[transition-state theory on r2SCAN+rVV10] CaMgSi2O6 (amorphous), reaction Mg-O + NH3 → Mg-NH2 + H-O of one molecule with one Mg-O bond, one 1.99 Å bond taken as typical, Mg (attacked, 5 O neighbours) and O (leaving, 1 Si, 1 Mg and 1 Ca neighbours at 101° and 114° to the bond) (remark: not checked against measurements; a learned potential made the glass; other bonds change too; may be several orders of magnitude too high; the search is unsure in glasses with a metal; includes the molecule's move from another atom, where it may react more easily; the product is barely a minimum; no tunnelling or back reaction): log10 of the first-order rate constant in s⁻¹ at 25 °C for a molecule adjacent to the bond = -19.9
[r2SCAN+rVV10 + harmonic transition-state theory on rescaled rev-vdW-DF2 geometries and vibrations] inward transport of atomic oxygen at the ScSi (010) facet terminated by scandium, axis convention c < a < b, 1.7 atoms/nm² of O, most stable adsorption site to most stable site at depth ≤ 2.15 Å (remark: not checked against measurements; run without spin, though it may be magnetic): log₁₀(k/s⁻¹) at 200 °C = -11.8, log₁₀(k/s⁻¹) at 300 °C = -7.5, log₁₀(k/s⁻¹) at 400 °C = -4.5
[BEEF-vdW + harmonic transition-state theory on rescaled rev-vdW-DF2 geometries and vibrations] inward transport of atomic sulfur at the CoSi2 (111) facet terminated by silicon, starting at the energetically preferred surface site and ending at the preferred site in the first 2.58 Å below the surface, 2.0 S atoms/nm² (remark: not checked against measurements; the thin clean slab is slightly more stable with its upper planes slid; a lower route may have been missed; the saddle leads to a state with a displaced host atom): log₁₀(k/s⁻¹) at 200 °C = -35.3, log₁₀(k/s⁻¹) at 300 °C = -27.0, log₁₀(k/s⁻¹) at 400 °C = -21.2
[transition-state theory on r2SCAN+rVV10] GeSe (amorphous), reaction Ge-Se + H2 → Ge-H + H-Se of one molecule with one Ge-Se bond, at a typical Ge–Se–Ge linkage of 109°, breaking bond 2.52 Å, target Ge bonded to 3 Se, leaving Se to 2 Ge (remark: not checked against measurements; a learned potential made the glass; may be several orders of magnitude too high; the attacked bond doesn't fully break; no tunnelling or back reaction): log10 of the first-order rate constant in s⁻¹ at 25 °C for a molecule adjacent to the bond = -10.4
[transition-state theory on r2SCAN+rVV10] GeSe2 (amorphous), reaction Se-Se + HCl → Se-Cl + H-Se of one molecule with one Se-Se bond, at one 2.44 Å bond picked as typical, with the attacked Se bonded to 1 Ge and 1 Se, and the leaving Se to 1 Ge and 1 Se at an angle of 93° to the bond (remark: not checked against measurements; a learned potential made the glass; other bonds change too; may be several orders of magnitude too high; the gap nearly closes, so one determinant may be unreliable; no tunnelling or back reaction): log10 of the first-order rate constant in s⁻¹ at 25 °C for a molecule adjacent to the bond = -22.6, log10 of the reaction rate per bond in s⁻¹ at 25 °C, in equilibrium with the gas at 1 bar = -22.7
[BEEF-vdW + harmonic transition-state theory on rescaled rev-vdW-DF2 geometries and vibrations] inward diffusion of O at the Si-terminated hexagonal MoSi2(10-11) surface, 1.4 O atoms/nm², from its most stable site on the surface to that up to 2.15 Å deep (remark: not checked against measurements; the saddle leads to a state with a displaced host atom): log₁₀(k/s⁻¹) at 200 °C = -14.8, log₁₀(k/s⁻¹) at 300 °C = -9.9, log₁₀(k/s⁻¹) at 400 °C = -6.5
[r2SCAN+rVV10 + harmonic transition-state theory on rescaled rev-vdW-DF2 geometries and vibrations] outward hopping of atomic O at the Ir(100) facet, absorbed O (up to 2.15 Å deep) to adsorbed, each in its lowest-energy site, 1.7 atoms/nm² (remark: the same calculation in rev-vdW-DF2 missed its lab check; the real surface reconstructs, unlike this one): log₁₀(k/s⁻¹) at 200 °C = 11.7, log₁₀(k/s⁻¹) at 300 °C = 11.9, log₁₀(k/s⁻¹) at 400 °C = 12.1
[RPBE + harmonic transition-state theory on rescaled rev-vdW-DF2 geometries and vibrations] fluorine in-diffusion at Mo(111), most weakly bound atom of a 5.8 atoms/nm² F adlayer (3 per cell), the rest remaining adsorbed, from its most stable subsurface site within 2.15 Å of the surface to its most stable site at a depth of 2.15–4.3 Å (remark: not checked against measurements): log₁₀(k/s⁻¹) at 200 °C = 9.5, log₁₀(k/s⁻¹) at 300 °C = 10.1, log₁₀(k/s⁻¹) at 400 °C = 10.4
[rev-vdW-DF2 + harmonic transition-state theory] F penetration into IrAl(110) (Al/Ir termination), most weakly bound F adatom at a coverage of 5.9 atoms/nm² (3 per cell), the rest remaining adsorbed, from its most stable surface site to its most stable subsurface site within 2.15 Å of the surface (remark: not checked against measurements; a whole plane shifted sideways, so it may depend on the slab's size; the saddle leads to a state with another adatom moved): log₁₀(k/s⁻¹) at 200 °C = -41.3, log₁₀(k/s⁻¹) at 300 °C = -32.1, log₁₀(k/s⁻¹) at 400 °C = -25.6
[transition-state theory on r2SCAN+rVV10] Si27C18O45H54 model of porous organosilicate glass (SiCOH) with two methyls for every three silicon atoms, reaction Si-O + CH3OH → Si-OCH3 + H-O of one molecule with one Si-O bond, attack on Si bonded to 3 O and 1 C, cleaving one 1.64 Å bond to O that bridges 2 Si at 128°, site chosen for low TS energy (remark: not checked against measurements; the glass is a bond-switching model; may be several orders of magnitude too high; no tunnelling or back reaction): log10 of the first-order rate constant in s⁻¹ at 25 °C for a molecule adjacent to the bond = -8.7, log10 of the reaction rate per bond in s⁻¹ at 25 °C, in equilibrium with the gas at 1 bar = -9.4
[r2SCAN+rVV10 + harmonic transition-state theory on rescaled rev-vdW-DF2 geometries and vibrations] inward transport of atomic oxygen at the PtSi (011) facet terminated by silicon, axes b < a < c, 1.3 O atoms/nm², from its most stable site up to 2.37 Å deep to that 2.37 to 4.73 Å deep (remark: not checked against measurements; metastable, as a structure with a displaced host atom lies lower): log₁₀(k/s⁻¹) at 200 °C = -2.0, log₁₀(k/s⁻¹) at 300 °C = 0.6, log₁₀(k/s⁻¹) at 400 °C = 2.5
[BEEF-vdW + harmonic transition-state theory on rescaled rev-vdW-DF2 geometries and vibrations] inward diffusion of Cl at the Si/Ti-terminated C54-TiSi2(131) surface, axes a < b < c, 1.4 Cl atoms/nm², from its most stable site on the surface to that 2.15 to 4.3 Å deep (remark: not checked against measurements; rough, as the saddle is mainly a motion of other atoms; the saddle leads to a state with a displaced host atom): log₁₀(k/s⁻¹) at 200 °C = -62.0, log₁₀(k/s⁻¹) at 300 °C = -49.2, log₁₀(k/s⁻¹) at 400 °C = -40.1
[BEEF-vdW + harmonic transition-state theory on rescaled rev-vdW-DF2 geometries and vibrations] outward hopping of atomic F at the Nb(110) facet, F areal density 1.6 nm⁻², from the energetically preferred site 2.15–4.3 Å below the surface to that in the top 2.15 Å (remark: not checked against measurements): log₁₀(k/s⁻¹) at 200 °C = 4.0, log₁₀(k/s⁻¹) at 300 °C = 5.6, log₁₀(k/s⁻¹) at 400 °C = 6.6
[transition-state theory on r2SCAN+rVV10] a-Si:H with C_H = 10 at.% (simulation cell: H12Si108), reaction Si-Si + CH3OH → Si-OCH3 + H-Si of one molecule with one Si-Si bond, one typical site, d(Si–Si) = 2.38 Å, attacked Si bound to 4 Si, leaving Si to 4 Si, ∠(attacked–leaving–neighbor) = 96°, 110°, 131° (remark: not checked against measurements; a learned potential made the glass; other bonds change too; may be several orders of magnitude too high; the highest of 2 saddles; no tunnelling or back reaction): log10 of the first-order rate constant in s⁻¹ at 25 °C for a molecule adjacent to the bond = -35.0
[BEEF-vdW + harmonic transition-state theory on rescaled rev-vdW-DF2 geometries and vibrations] N penetration into TiSi(210) (Si/Ti termination), axes b < c < a, the most weakly bound atom of an adsorbed layer of 5.1 N atoms/nm² (5 per cell), with the others left on the surface, from its most stable site up to 2.15 Å deep to that 2.15 to 4.3 Å deep (remark: not checked against measurements): log₁₀(k/s⁻¹) at 200 °C = -5.0, log₁₀(k/s⁻¹) at 300 °C = -1.8, log₁₀(k/s⁻¹) at 400 °C = 0.4
[BEEF-vdW + harmonic transition-state theory on rescaled rev-vdW-DF2 geometries and vibrations] inward diffusion of B at the Al-terminated θ-CuAl2(001) surface, 1.4 B atoms/nm², from its most stable site up to 2.15 Å deep to that 2.15 to 5 Å deep (remark: not checked against measurements): log₁₀(k/s⁻¹) at 200 °C = 9.5, log₁₀(k/s⁻¹) at 300 °C = 10.2, log₁₀(k/s⁻¹) at 400 °C = 10.6
[RPBE + harmonic transition-state theory on rescaled rev-vdW-DF2 geometries and vibrations] N in-diffusion at Si-terminated tetragonal WSi2(112), most weakly bound atom of a 9.7 atoms/nm² N adlayer (8 per cell), the rest remaining adsorbed, from its most stable subsurface site within 2.15 Å of the surface to its most stable site at a depth of 2.15–4.3 Å (remark: not checked against measurements; the layer reconstructs the surface, and other reconstructions may be lower): log₁₀(k/s⁻¹) at 200 °C = -19.0, log₁₀(k/s⁻¹) at 300 °C = -13.4, log₁₀(k/s⁻¹) at 400 °C = -9.5
[transition-state theory on r2SCAN+rVV10] Y2O3 (amorphous), reaction Y-O + NH3 → Y-NH2 + H-O of one molecule with one Y-O bond, one typical site: 2.21 Å bond, attacked Y with 6 O neighbors, leaving O with 4 Y neighbors, angles to the bond 94°, 106° and 132° (remark: not checked against measurements; a learned potential made the glass; other bonds change too; may be several orders of magnitude too high; the search is unsure in glasses with a metal; the highest of 2 saddles; includes the molecule's move from another atom, where it may react more easily; the attacked bond doesn't fully break; no tunnelling or back reaction): log10 of the first-order rate constant in s⁻¹ at 25 °C for a molecule adjacent to the bond = -5.4
[transition-state theory on r2SCAN+rVV10] As2Se3 (amorphous), reaction As-As + HCl → As-Cl + H-As of one molecule with one As-As bond, representative 2.5 Å As–As bond, attacked As with 2 Se + 1 As neighbours, leaving As with 2 Se + 1 As at 89° and 101° to the bond (remark: not checked against measurements; a learned potential made the glass; may be several orders of magnitude too high; the highest of 2 saddles; no tunnelling or back reaction): log10 of the first-order rate constant in s⁻¹ at 25 °C for a molecule adjacent to the bond = -2.4, log10 of the reaction rate per bond in s⁻¹ at 25 °C, in equilibrium with the gas at 1 bar = -13.3
[rev-vdW-DF2 + harmonic transition-state theory] inward diffusion of B at the Rh(110) surface, 1.6 B atoms/nm², from its most stable site up to 2.15 Å deep to that 2.15 to 4.3 Å deep (remark: not checked against measurements; a host atom moved far off its site): log₁₀(k/s⁻¹) at 200 °C = -9.8, log₁₀(k/s⁻¹) at 300 °C = -5.9, log₁₀(k/s⁻¹) at 400 °C = -3.1
[BEEF-vdW + harmonic transition-state theory on rescaled rev-vdW-DF2 geometries and vibrations] outward diffusion of H at the N-terminated ε-TaN(10-11) surface, from the preferred subsurface site in the top 2.15 Å to the preferred adsorption site, at 1.2 H atoms per nm², without tunneling (remark: not checked against measurements): log₁₀(k/s⁻¹) at 200 °C = 12.9, log₁₀(k/s⁻¹) at 300 °C = 13.0, log₁₀(k/s⁻¹) at 400 °C = 13.0
[rev-vdW-DF2 + harmonic transition-state theory] inward diffusion of O at the Si-terminated MnP-type RhSi(011) surface, axes b < a < c, the most weakly bound atom of an adsorbed layer of 5.1 O atoms/nm² (4 per cell), with the others left on the surface, from its most stable site on the surface to that up to 2.15 Å deep (remark: not checked against measurements; metastable, as a structure with a displaced host atom lies lower; the saddle leads to a state with a displaced host atom): log₁₀(k/s⁻¹) at 200 °C = -7.1, log₁₀(k/s⁻¹) at 300 °C = -3.6, log₁₀(k/s⁻¹) at 400 °C = -1.2
[RPBE + harmonic transition-state theory on rescaled rev-vdW-DF2 geometries and vibrations] outward hopping of atomic N at the W(100) facet, N areal density 1.2 nm⁻², from the energetically preferred site 2.15–4.3 Å below the surface to that in the top 2.15 Å (remark: the same calculation in rev-vdW-DF2 missed its lab check): log₁₀(k/s⁻¹) at 200 °C = 4.9, log₁₀(k/s⁻¹) at 300 °C = 6.3, log₁₀(k/s⁻¹) at 400 °C = 7.3
[transition-state theory on r2SCAN+rVV10] non-crystalline SiC hydrogenated to 42 at.% H (cell formula Si40C44H60), reaction Si-CH3 + HBr → Si-Br + CH4 of one molecule with one Si-CH3 bond, at one 1.89 Å bond picked as typical, with the attacked Si bonded to 3 C and 1 Si, and the leaving C to 3 H and 1 Si at angles of 107°, 107° and 119° to the bond (remark: not checked against measurements; the glass is a bond-switching model; may be several orders of magnitude too high; the highest of 2 saddles; rough, as the saddle's unstable mode wasn't resolved; no tunnelling or back reaction): log10 of the first-order rate constant in s⁻¹ at 25 °C for a molecule adjacent to the bond = -23.0, log10 of the reaction rate per bond in s⁻¹ at 25 °C, in equilibrium with the gas at 1 bar = -23.0